Computed values

- clean (110) facet of Mo, reaction [C5H7O2]* + Mo(cht)(CO)3 → [C5H7O2]Mo(cht)(CO)2* + CO (Mo(cht)(CO)3 = tricarbonyl(cycloheptatriene)molybdenum) at a full inhibitor layer of acetylacetone (enol) (bound by Hacac → C5H7O2* + ½ H2; 3.3 per nm²), 1.54 nm² cell, gas at 10 Pa: transition-state theory on optB88-vdW//r2SCAN+rVV10 (remark: not checked against measurements; an unconfirmed saddle; with estimated vibrations) log10 of the net rate per site in s⁻¹, ignoring competing reactions (150 °C) -19.3, log10 of the net rate per site in s⁻¹, ignoring competing reactions (250 °C) -16.5, log10 of the net rate per site in s⁻¹, ignoring competing reactions (350 °C) -14.5
- bare Pnma-NiSi(010) (shortest cell edge along b), N atom (bonded to H, C and N, and to Ni of the surface) of intact adsorbed benzotriazole, coverage 0.89 per nm²: PBEsol ΔSCF on r2SCAN+rVV10 geometries (remark: its lab check passed, but had no case like this; the thin slab distorts; the surface is metastable, as it has a lower form) core-level N 1s binding energy (from the Fermi level, calibrated to one measured line) 400.52 eV
- (10-10)-oriented 180° domain wall in AlN with the wurtzite structure, the zigzag inversion boundary IDB*, at +3% biaxial strain across the polar axis: r2SCAN+rVV10 (remark: not checked against measurements; small changes of the gap are unreliable) calculated band gap (of a single domain, on the supercell's k-mesh) 4.26 eV, calculated band gap (with the walls, on the supercell's k-mesh) 4.16 eV, valence band edge relative to a single domain's 0.07 eV, conduction band edge relative to a single domain's -0.03 eV
- fluorine incorporated in place of oxygen in an amorphous InGaZnO4 network quenched at 3 kelvin per picosecond, at an O site originally bonded to Ga at 1.87 Å, Zn at 2.06 Å, In at 2.12 Å, Fermi level at the conduction band minimum, against ½F2 and ½O2: r2SCAN (remark: a learned potential made the glass; not checked against measurements; one site in one model; includes a lasting rearrangement of the glass) formation energy (charge +1) -1.28 eV
- perovskite (SrTiO3)_8 containing 1 Sr-site Y and 1 Ti-site Al, one quasi-random cell, stress-free, space group P1, pseudocubic axes a ≤ b ≤ c, single domain at 0 K and fixed strain: r2SCAN+rVV10 with PBEsol's Born charges and ε∞ (remark: this method missed its lab check; the cell is polar, so this may be a frozen ferroelectric's response; omits the quantum motion that keeps real SrTiO3 non-polar) mean static permittivity 145, static permittivity along a 232, static permittivity along b 107, static permittivity along c 96.3
- 4H-SiC [P63mc], cobalt in an interstitial position (Co_i), 4H polytype, charge 0, spin 1/2, about Cs symmetry, nucleus: Si with 4 C at 1.87 to 1.99 Å and 1 Co at 2.22 Å, 2.22 Å from the atom with the most spin, mean of 2 alike: HSE06 (remark: this charge is never the stable one; the isotropic part lacks core polarization) isotropic ²⁹Si hyperfine coupling a 4.63 MHz, axial ²⁹Si hyperfine coupling b (A∥ = a + 2b) -4.42 MHz
- a shorted capacitor of wurtzite Al0.67Sc0.33N (0001) on Ti-ended TiN(111) and under Ru(0001), 8 cation planes thick, ordered alloy with zigzag chains of the rarer cation, rock-salt TiN and hcp Ru strained to fit the film, abrupt single-domain model, polarized toward the top interface: r2SCAN+rVV10 (remark: not checked against measurements; the bottom electrode is strained by up to 5.6%) out-of-plane polarization in the film's middle as a share of the bulk's 105 %
- self-supporting (101)-cut sheet of tetragonal anatase (I41/amd) TiO2 made up of 4 layers of cations, 2×1 cell, with 2 × (O replaced by NH) on each face per 39 Å² cell: LDA on r2SCAN+rVV10 geometries (remark: not checked against measurements; these methods wrongly put other TiO2 phases below rutile) energy relative to the bulk rutile (P42/mnm) phase and free NH3 and H2O at 0 K 410.3 meV per cation, energy of the crystal that it was cut from relative to the bulk rutile (P42/mnm) phase -35.8 meV per cation
- aqueous conversion of [MoO3(H2SiO4)]²⁻ (tetrahedral, singlet, ligand bound by 1 O, protonated at O ×2) to [MoO3(H3SiO4)(OH)]²⁻ (trigonal bipyramidal, singlet, ligand bound by 1 O, protonated at O ×3), balanced by liquid water; ligand, in any protonation state: silicate: r2SCAN-D4/SMD//B3LYP-D4 with no outer waters (remark: not checked against measurements) standard Gibbs energy change at 25 °C 3.4 kJ/mol
- Al(111) with 3.6 I/nm² on the terrace, etch step *AlI + *I → AlI2(g) (the Al is an adatom, and takes I from the terrace), 1.10 nm² cell: r2SCAN+rVV10 (remark: another form of the site takes a further ligand with no barrier; the saddle may be that of another motion) zero-point correction to the activation barrier 0.00 eV
- beta-Si3N4 [P63/m], cerium replacing silicon (CeSi): G₀W₀@r2SCAN + r2SCAN relaxation energies (remark: less sure for a partly filled d or f shell; the carriers may be the host's own; a charge may not be stable; the host's gap may be too narrow; not converged with the cell's size; not checked against measurements) transition level above valence band (+1/0) 0.49 eV
- LuCoGe2 [Cmcm], r2SCAN structure, axes a < c < b: LAK ballistic conductance per area (across the (001) plane) 0.728 ×10¹⁵ S/m², ballistic conductance per area (across the (100) plane) 0.608 ×10¹⁵ S/m², ballistic conductance per area (across the (010) plane) 0.295 ×10¹⁵ S/m², ballistic conductance per area (across the (110) plane) 0.597 ×10¹⁵ S/m², ballistic conductance per area (across the (101) plane) 0.680 ×10¹⁵ S/m², ballistic conductance per area (across the (011) plane) 0.712 ×10¹⁵ S/m²
- gaseous SiH2(NSi2H6), name: (disilylamido)dihydridosilicon: ωB97X-D3(BJ) zero-point energy 2.000 eV
- clean (111) facet of Cu, reaction Ru(dmbd)(CO)3 → Ru(dmbd)(CO)2* + CO* (Ru(dmbd)(CO)3 = tricarbonyl(2,3-dimethylbutadiene)ruthenium) at a full inhibitor layer of ethanol (bound by EtOH → C2H5O* + ½ H2; 4.7 per nm²), less one molecule per cell,, 1.48 nm² cell, gas at 10 Pa: transition-state theory on r2SCAN+rVV10 (remark: not checked against measurements; an unconfirmed saddle; the inhibitors move aside, over an unknown barrier; the top may be a constrained point on the way into the layer; with estimated vibrations) log10 of the prefactor of the reaction from the adsorbed state in s⁻¹ (250 °C) 11.1, log10 of the rate constant of the reaction from the adsorbed state in s⁻¹ (250 °C) 5.9
- gas-phase DEA reaction AlH3(NH3) + e⁻ → AlH2(NH3) + H⁻: r2SCAN-D4//ωB97X-D3(BJ) (remark: not checked against measurements) thermochemical threshold energy at 0 K 2.88 eV
- S substituting for Al at the coincidence interface of IrAl(110) with Ta-terminated WC-type TaN(0001), substituting on the most compressed Al site, one solute atom per 1.14 nm², matched at 9:16 surface cells, rotated by 5.9°, TaN strained by -0.4% and -4.2%: r2SCAN (remark: not checked against measurements; an idealized interface, with no sites tried inside the TaN) segregation energy from a substitutional site in bulk IrAl (negative if bound) -0.42 eV
- electron-induced dipolar dissociation of gaseous VO2Br into O⁻ and VOBr⁺: r2SCAN-D4//ωB97X-D3(BJ) (remark: not checked against measurements) thermochemical threshold energy at 0 K 12.81 eV
- cleavage of hydrogen from surface-bound SiH2Cl, with SiHCl and H both staying adsorbed, on NiSi2(111) terminated by silicon: optB88-vdW//rev-vdW-DF2 (remark: not checked against measurements) reaction energy (each species adsorbed separately) 0.09 eV
- polar orthorhombic (Pca21) Hf0.5Zr0.5O2 with Gd on 6.25% of the cation sites and compensating vacancies on 1.56% of the O sites, (001) film at +2% biaxial strain, one quasi-random Hf15Zr15Gd2O63 cell, single domain, axis 1 the long one and 3 along the polarization as counted from fluorite: r2SCAN (remark: not checked against measurements) elastic constant C11 204 GPa, elastic constant C22 347 GPa, elastic constant C33 341 GPa, elastic constant C23 104 GPa, elastic constant C13 59 GPa, elastic constant C12 59 GPa
- unsupported (100) nanosheet comprising 8 cationic layers of m-HfO2 (P21/c), bare: r2SCAN+rVV10 (remark: not checked against measurements) surface energy (mean of both faces) 2.20 J/m2, energy relative to the bulk monoclinic (P21/c) phase 467.3 meV per cation, magnitude of the difference between its faces' vacuum levels 0.00 eV
- a Si dangling bond (backed by two Si and one O) near the interface of HfO2/SiO2 on Si(001), 0.5 Å into the Si from interface 4, the lower (001) face of Si against SiO2, total charge 0, reaction: Si-H + HCl → Si-Cl + H2: r2SCAN+rVV10 + transition-state theory with a kT/h prefactor (remark: one path at one site in one model; not checked against measurements) log10 of the zero-point-corrected forward rate per second (at 125 °C) 2.0, log10 of the zero-point-corrected forward rate per second (at 400 °C) 6.7, log10 of the zero-point-corrected reverse rate per second (at 125 °C) -2.3, log10 of the zero-point-corrected reverse rate per second (at 400 °C) 4.2
- Ag on Pt's site in free-standing monolayer 1T-PtS2: rev-vdW-DF2 (remark: not checked against measurements) formation energy when neutral (from fcc Ag and fcc Pt) 2.57 eV
- Si–O bond hydrolysis of the low-k SiCOH model cluster Si(CH3)(OH)2-OSiH3 in liquid water, 3 further explicit waters, in pure water, associative path: PBE0-D3(BJ)/SMD//B3LYP-D4 (remark: this method missed its lab check) Gibbs energy of the reactant complex relative to the separated reactants (25 °C) 6.0 kJ/mol, Gibbs energy of the intermediate relative to the separated reactants (adduct, 25 °C) 102.9 kJ/mol, Gibbs energy of the product complex relative to the separated reactants (25 °C) 19.8 kJ/mol
- gaseous RuH2Cl2, name: dichlorodihydridoruthenium: r2SCAN-D4//ωB97X-D3(BJ) (remark: not checked against measurements) vertical ionization energy 9.74 eV, adiabatic ionization energy (the cation is rearranged) 9.28 eV, vertical electron affinity 2.16 eV, adiabatic electron affinity 2.39 eV, anion vertical detachment energy 2.64 eV
- gas-phase reaction MoO2Br2 + Si(OCH3)(OSiH3)3 → MoO2(CH3O)Br + SiBr(OSiH3)3, second reactant: a molecular model of a methoxy group; surface modeled: silica: ωB97X-D3(BJ) Mo-Br distance (reacting bond in the first reactant) 2.38 Å, Mo-Br Mayer bond order (reacting bond in the first reactant) 1.03, Hirshfeld charge on the Mo in the first reactant 0.83 e, Si-O distance (reacting bond in the second reactant) 1.62 Å, Si-O Mayer bond order (reacting bond in the second reactant) 1.24, Hirshfeld charge on the Si at the reaction site in the second reactant 0.6 e
- single gas-phase pair of neutral Sn and W atoms, lowest electronic state found, relative to the separate atoms: scalar-relativistic PBE0 (remark: not checked against measurements; lacks spin-orbit coupling, which matters here) interaction energy (1.8 Å apart) 8.334 eV, interaction energy (2 Å apart) 2.095 eV, interaction energy (2.2 Å apart) -0.523 eV, interaction energy (2.4 Å apart) -1.776 eV
- single gas-phase pair of neutral Kr and Ta atoms, lowest electronic state found, relative to the separate atoms: scalar-relativistic r2SCAN (remark: not checked against measurements) interaction energy (0.8 Å apart) 545.9 eV, interaction energy (0.9 Å apart) 340.8 eV, interaction energy (1 Å apart) 218.3 eV
- Si [Fd-3m], Mg replacing Si at the 90° Lomer dislocation, Burgers vector 1/2⟨110⟩, line along ⟨110⟩, glide plane (001), core structure: 5/7 ring, one defect per 15.4 Å of line: HSE06 on r2SCAN geometries (remark: the same calculation in r2SCAN missed its lab check; the crystal between the cell's cores is strongly sheared) binding energy to the dislocation (positive if they attract, charge -1) 1.98 eV, binding energy to the dislocation (positive if they attract, charge -2) 2.13 eV
- Y-doped wurtzite GaN with Y on 16.7% of cation sites, (0001) film at +3% biaxial strain, one quasi-random Ga40Y8N48 cell, uniform polarization reversal through the layered hexagonal structure: r2SCAN (remark: not checked against measurements) switching barrier 325.0 meV per formula unit, energy of the reversed state relative to the start, with the dopants left in place 0.1 meV per formula unit
- WSi2 [I4/mmm], C11b structure, in uniaxial strain normal to (100), lateral lattice held: r2SCAN distance between the Si-Si neighbours that the load stretches most (at 0% tensile strain) 2.628 Å, distance between the Si-Si neighbours that the load stretches most (at 1.2% tensile strain) 2.641 Å, distance between the Si-Si neighbours that the load stretches most (at 3% tensile strain) 2.661 Å, distance between the Si-Si neighbours that the load stretches most (at 6% tensile strain) 2.695 Å, distance between the Si-Si neighbours that the load stretches most (at 9% tensile strain) 2.729 Å, distance between the Si-Si neighbours that the load stretches most (at 12% tensile strain) 2.764 Å
- Si(100)-(2×1), with one OH and one H on each dimer, and every OH on the same side of the row versus amorphous SiO2 with 4.1 OH per nm², initial uptake of Mo(CO)6 with no inhibitor, precursor at 10 Pa: transition-state theory on optB88-vdW//r2SCAN+rVV10 (no better than guessing on published processes) (remark: r2SCAN+rVV10 missed its lab check on sticking probabilities; first steps on ideal surfaces, not a film's selectivity; one patch of a glass that a learned potential made; the slab has a lower form; this approach missed its lab check on selectivity) log10 of the uptake rate on hydroxylated Si over that on SiO2 (150 °C) -6.2, log10 of the uptake rate on hydroxylated Si over that on SiO2 (250 °C) -5.0, log10 of the uptake rate on hydroxylated Si over that on SiO2 (350 °C) -4.2
- adsorbed CN on the (211) surface of rhodium, 1.07 nm² cell: rev-vdW-DF2 work function (9.4 per nm²) 7.64 eV, mean Bader charge per adsorbate (9.4 per nm²) -0.52 e, work function (10.3 per nm²) 7.96 eV, mean Bader charge per adsorbate (10.3 per nm²) -0.49 e, work function (11.2 per nm²) 8.18 eV, mean Bader charge per adsorbate (11.2 per nm²) -0.45 e